{"compound": "excess Ru atom in non-crystalline TiSi₂O₆", "system": "charge +2, mean over cells' lowest sites", "method": "r2SCAN", "remark": "this method missed its lab check; a learned potential made the glass", "nearest-neighbour distance from Ru [angstrom]": 1.96}